Task: estimate the DFT-HSE06 result for silicon-site antimony in low quartz (O2Si) (in its lowest form at each charge) (remark: the supercell may bias an open shell's anisotropy; not checked against measurements).
Answer: slope of the formation energy with tensile biaxial strain in the (001) plane (charge 0) -34 meV/%, slope of the formation energy with tensile strain under uniaxial stress along [100] (charge 0, minimum over orientations) -21 meV/% and slope of the formation energy with tensile strain under uniaxial stress along [100] (charge 0, maximum over orientations) -6 meV/%

Task: estimate the ωB97X-D3(BJ) result for gaseous GaH3(NCMe)⁺ (doublet, cation of: (acetonitrile)trihydridogallium).
Answer: highest Hirshfeld spin population on one lone H on the central Ga 0.33 and Hirshfeld spin population on the acetonitrile ligand 0.02

Q: What does transition-state theory on r2SCAN+rVV10 give for the reaction AsH3(g) → AsH2* + H* (dissociative adsorption; AsH2 goes to the Ge atom and H to the Sn atom) at neighbouring atoms of two dimers in one row (bare Ge and bare Sn) on unpassivated, adsorbate-free Ge(001) surface, 2×1 (2.56 nm² cell) (remark: this method missed its lab check on barriers; the adsorbed state is at another site)?
A: The log10 of the rate constant of crossing the barrier in s⁻¹ (from the adsorbed state, 300 °C) is 7.3, the log10 of the rate constant of crossing the barrier in s⁻¹ (from the adsorbed state, 400 °C) is 8.1 and the log10 of the rate constant of crossing the barrier in s⁻¹ (from the adsorbed state, 500 °C) is 8.6.

Task: estimate the rev-vdW-DF2 result for CH3 on clean RuAl(110) (coverage 1.00 per nm², intact) (remark: the same calculation in r2SCAN+rVV10 missed its lab check).
Answer: adsorption energy (negative if bound) -2.20 eV

Task: estimate the optB88-vdW//rev-vdW-DF2 result for the reaction Rh(cod)(Cp)* → Rh(cyclo[CH2CH2CHCHCH2CHCHCH])(Cp)* + H* on Rh(111) precovered with 5.1 O per nm² (1.57 nm² cell, cod: 1,5-cyclooctadiene) (remark: the same calculation in rev-vdW-DF2 missed its lab check on clean surfaces' barriers; any barrier to entering the layer is left out).
Answer: energy of the transition state relative to the gas-phase reactant -0.91 eV

Task: estimate the vdW-DF2 result for SiH2(NHtBu)2 adsorbed on TiN(111), with a full layer of O in the places of the next N (coverage 0.68 per nm², intact) (remark: an idealized termination; at best metastable, as a reacted form is lower in r2SCAN+rVV10; a bond of the surface opens).
Answer: shortest bond from adsorbate N to surface Ti 2.18 Å

Q: What does transition-state theory on r2SCAN+rVV10 give for the etch step (*N)2Si(OH)2 + H2O(g) → (*N)Si(OH)3 + *NH (H2O breaking the Si-N back bond; once the site has reacted with 1 H2O) on Si3N4 (amorphous, surface NH2: 4.3 nm⁻², surface NH: 4.3 nm⁻²) (at the Si that starts bonded to O at 1.63, O at 1.66, N at 1.75 and N at 1.79 Å, whose 1.75 Å bond breaks, 1.16 nm² cell) (remark: this method missed its lab check on barriers; its edge-sharing tetrahedra may be unusually reactive; one patch of a glass that a learned potential made; one site of one small amorphous model; the surface is metastable, as it has a lower form)?
A: The log10 of the rate of crossing the barrier in s⁻¹ (from the gas at 1 Torr, per free site, 25 °C) is -18.4, the log10 of the rate of crossing the barrier in s⁻¹ (from the gas at 1 Torr, per free site, 250 °C) is -10.0, the log10 of the rate of crossing the barrier in s⁻¹ (from the gas at 1 Torr, per free site, 600 °C) is -5.4, the log10 of the rate constant of crossing the barrier in s⁻¹ (from the adsorbed state, 25 °C) is -17.1, the log10 of the rate constant of crossing the barrier in s⁻¹ (from the adsorbed state, 250 °C) is -4.7 and the log10 of the rate constant of crossing the barrier in s⁻¹ (from the adsorbed state, 600 °C) is 1.8.

Task: estimate the HSE06-D3(BJ)//r2SCAN+rVV10 result for the reaction O-[C5H13O2Si]* + MoO2Cl2 → O-MoOCl2(O[C5H13O2Si])* at a full inhibitor layer of trimethoxy(propyl)silane (bound by Si(nPr)(OMe)3 + H* → SiC5H13O2* + CH4O; 2.0 per nm²) on a-TiO2 slab with 4.1 surface OH per nm² (1.46 nm² cell) (remark: not checked against measurements; an unconfirmed saddle; one patch of a glass that a learned potential made).
Answer: transition-state energy (relative to the separated reactants) 0.56 eV and activation barrier (from the adsorbed state) 2.16 eV

Q: What does r2SCAN with semicore states give for an In atom (bonded to 5 O at 2.06 to 2.21 Å) in amorphous In-Ga-Zn oxide (In:Ga:Zn = 2:2:1) (defect-free, quenched sample 1) (remark: such values missed their lab check, which had only other elements; a learned potential made the glass)?
A: The quadrupole coupling C_Q of ¹¹⁵In is -238 MHz.

Q: What does DFT-r2SCAN give for Si-alloyed polar Pca2₁ HfO2 with Si on 6.25% of cation sites ((111) film at -1% biaxial strain, one quasi-random Hf30Si2O64 cell, uniform polarization reversal through the tetragonal structure) (remark: not checked against measurements; the tetragonal structure is distorted)?
A: The switching barrier is 24.0 meV per formula unit, the energy of the reversed state relative to the start, with the dopants left in place is 11.2 meV per formula unit and the spontaneous polarization (half the charge switched along c) is 37.4 μC/cm².

Q: What does DFT-HSE06 give for copper on a lattice site in cubic diamond (C) (charge -2, spin 1/2, about Cs symmetry, nucleus: C with 4 C at 1.49 to 1.56 Å, 2.6 Å from the atom with the most spin, mean of 3 alike)?
A: The isotropic ¹³C hyperfine coupling a is -14.6 MHz, the axial ¹³C hyperfine coupling b (A∥ = a + 2b) is 0.60 MHz, the net spin on the atom (in its Voronoi cell) is -0.003 electrons, the net s spin on the atom (in its PAW sphere) is -0.002 electrons and the net p spin on the atom (in its PAW sphere) is -0.009 electrons.

Q: What does RPBE on r2SCAN geometries give for Ag on Ta's site in amorphous Ta4N (mean over sites) (remark: not checked against measurements; a learned potential made the glass)?
A: The substitution energy (against bulk Ag and bulk Ta) is 1.73 eV.

Q: What does PBE0-D3(BJ) on r2SCAN+rVV10 geometries give for one H2O molecule in a-C:H network whose H atomic fraction is 36% (represented by C96H54) (at one cell's bottleneck, in a ring of 17 C atoms, centred 1.56 Å from the nearest atom of the undisturbed glass, closest contact O to H 1.92 Å) (remark: not checked against measurements; the glass is a bond-switching model; for the intact gas, which may also react with the glass)?
A: The barrier to permeation (highest point of the easiest path through the glass, relative to the free gas) is 1.12 eV and the barrier to diffusion (highest point of the easiest path through the glass, relative to the lowest site) is 1.58 eV.

Q: What does PBEsol (partly with r2SCAN force constants) + T-matrix and Boltzmann transport give for arsenic-site sulfur in zinc blende AlAs (charge +1, no free-carrier scattering) (remark: the same calculation in r2SCAN missed its lab check on dopants that give free carriers; the defect's scattering is probably a little low)?
A: The threshold defect concentration (lowering the lattice thermal conductivity at 300 K by 10%) is 1.9e+19 cm⁻³ and the threshold defect concentration (lowering the lattice thermal conductivity at 300 K by 50%) is 3.3e+20 cm⁻³.

Task: estimate the harmonic transition-state theory on r2SCAN+rVV10//rev-vdW-DF2 result for the reaction H2O* + Cl* → HCl* + OH* on Si-terminated IrSi(011) (axes b < a < c) (remark: the same calculation in rev-vdW-DF2 missed its lab check on barriers; only an estimate, as no saddle converged).
Answer: log10 of the forward rate constant in s⁻¹ (200 °C, per site at unit coverages) 7.1, log10 of the forward rate constant in s⁻¹ (300 °C, per site at unit coverages) 8.1, log10 of the forward rate constant in s⁻¹ (400 °C, per site at unit coverages) 8.9 and log10 of the backward rate constant in s⁻¹ (300 °C, per site at unit coverages) 11.9

Q: What does DFT-PBEsol give for the Σ3 (110)//(114) asymmetric [1-10] tilt grain boundary in cubic diamond Ge (remark: not checked against measurements; may depend on the cell's size)?
A: The grain boundary energy is 0.328 J/m².